Calculated properties

We ran DD-RSH-CAM on substitutional Er on the Pb site in B1 PbS and found that its shortest Er–S bond length, q = +1 is 2.76 angstrom and its erbium displacement from the lattice site in the +1 charge state is 0.00 angstrom.